r²SCAN gives a Si dangling bond (backed by three Si, a centre of the Pb family) near the interface of SiO2 on Si(110) (0.7 Å into the Si from interface 2, total charge 0, reaction: Si• + H2 → Si-H + H) (remark: one path at one site in one model; the released atom ends up bonded, not free; only H's modes are counted; the same calculation in HSE06 missed its lab check) a zero-point correction to the forward barrier (with hydrogen) of -0.145 eV, a zero-point correction to the forward barrier (with deuterium) of -0.103 eV, a zero-point correction to the reverse barrier (with hydrogen) of -0.143 eV, a zero-point correction to the reverse barrier (with deuterium) of -0.101 eV, a zero-point correction to the reaction energy (with hydrogen) of -0.002 eV and a zero-point correction to the reaction energy (with deuterium) of -0.001 eV. ωB97M-V//ωB97X-D3(BJ) gives the gas-phase abstraction BCl3 + CH3 → BCl2 + CH3Cl a reaction enthalpy at 298 K of 150.0 kJ/mol, a Gibbs energy of reaction at 100 °C and 1 bar of 142.9 kJ/mol, a Gibbs energy of reaction at 200 °C and 1 bar of 141.5 kJ/mol, a Gibbs energy of reaction at 300 °C and 1 bar of 140.3 kJ/mol and a Gibbs energy of reaction at 400 °C and 1 bar of 139.3 kJ/mol. harmonic transition-state theory on optB88-vdW//rev-vdW-DF2 gives the surface reaction SiH2Br(a) → SiH2(a) + Br(a) on the Si termination of TiSi(210) (unit cell axes b < c < a) (remark: the same calculation in rev-vdW-DF2 missed its lab check on barriers) a log10 of the forward rate constant in s⁻¹ (200 °C) of 12.3, a log10 of the forward rate constant in s⁻¹ (300 °C) of 12.3, a log10 of the forward rate constant in s⁻¹ (400 °C) of 12.4 and a log10 of the backward rate constant in s⁻¹ (300 °C, per site at unit coverages) of 11.0. harmonic transition-state theory on optB88-vdW//rev-vdW-DF2 gives the decomposition Ir(CH2CHCH2)* → Ir(CH2CCH2)* + H* over Si-terminated IrSi(011), indexed with b < a < c (remark: the same calculation in rev-vdW-DF2 missed its lab check on barriers; the barrier may be too low, as DFT didn't follow the whole path) a log10 of the forward rate constant in s⁻¹ (200 °C) of -0.6, a log10 of the forward rate constant in s⁻¹ (300 °C) of 1.7, a log10 of the forward rate constant in s⁻¹ (400 °C) of 3.3 and a log10 of the backward rate constant in s⁻¹ (300 °C, per site at unit coverages) of 8.4. HSE06 gives Ti-site Y (YTi) in tetragonal perovskite BaTiO3 (remark: the perfect host is probably unstable at 0 K; not checked against measurements) a zero phonon line (electron capture at charge 0) of 3.07 eV, a relaxation energy (electron capture at charge 0) of 0.94 eV, a mean phonon energy (electron capture at charge 0) of 58 meV, a lower bound on the Huang Rhys factor (electron capture at charge 0) of 16.3, a classical barrier to nonradiative capture (electron capture at charge 0) of 1.21 eV and an emission peak if radiative (electron capture at charge 0) of 2.13 eV. rev-vdW-DF2 gives SiFI2 adsorbed on Si-terminated Mo3Si(110) a net Bader charge on the adsorbate of -0.34 e, a work function change on adsorption (one adsorbate per 1.35 nm²) of 0.18 eV and a highest harmonic wavenumber of the adsorbate of 811 cm-1. ωB97M-V//r2SCAN+rVV10 with a CCSD(T) cluster correction predicts that the reaction O-H* + SiMe3(OMe) + MeNH2 → O-SiMe3* + MeOH + MeNH2 (first ligand exchange) on α-cristobalite SiO2(101) with 4.9 single silanols per nm² (1.63 nm² cell) (remark: not checked against measurements) has a co-adsorption energy of both molecules before reaction (negative if bound) of -1.60 eV, a reaction energy (from the separated reactants to the separated products) of -0.28 eV, a reaction energy (from the separated reactants to the adsorbed products, before desorption) of -1.53 eV and a desorption energy of both gaseous products of 1.25 eV. PBEsol predicts that Ru at the coincidence interface between Cu(111) and bcc Ta(110) (area per solute 0.78 nm², surface cell ratio 14:10, relative rotation 10.2°, residual Ta strain 3.1% / -2.7%) (remark: not checked against measurements; an idealized interface, with no sites tried inside the Ta) has a segregation energy from a substitutional site in bulk Cu (negative if bound) (most stable site) of -1.18 eV. HISS + one-dimensional multiphonon theory with HSE06 coupling predicts that the Ge vacancy (VGe) in zincblende SiGe (alloy with ordered site occupancy, spin-only moment 1 μ_B at charge state -1, 2 μ_B at charge state -2) (remark: the same atoms are lower as another defect; the spin is unsure; a lower electronic state was found; from an extrapolated curve; other routes probably dominate; such values missed their lab check badly, and real capture can be far faster) has a direct multiphonon capture cross-section at 300 K (hole capture at charge -2) of 1.1e-24 cm². LDA gives tetragonal (P42/nmc) ZrO2 with Ti on 6.25% of the cation sites (clamped to the polar phase's (111) plane at +3% biaxial strain, in its own lowest orientation, one quasi-random Zr30Ti2O64 cell) (remark: not checked against measurements; the tetragonal cell is distorted, and is tetragonal only on average) a shortest edge of the pseudocubic cell of 5.052 Å, a middle edge of the pseudocubic cell of 5.076 Å and a longest edge of the pseudocubic cell of 5.197 Å. r2SCAN-D4//ωB97X-D3(BJ) gives electron-impact ion-pair formation from gas-phase Fe(PF3) giving Fe⁺ + PF3⁻ (remark: not checked against measurements; a ground state's spin is unsure) a thermochemical threshold energy at 0 K of 8.70 eV. optB86b-vdW gives multilayer MoS2 (N = 4) in the AbA–CaC–AbA–BaB stacking arrangement (stacking listed bottom to top, anions in uppercase) (remark: not checked against measurements) a mean electrostatic potential at layer 2's atoms minus layer 1's (from the bottom) of 65.5 mV, a mean electrostatic potential at layer 3's atoms minus layer 2's (from the bottom) of -58.3 mV and a mean electrostatic potential at layer 4's atoms minus layer 3's (from the bottom) of -9.2 mV.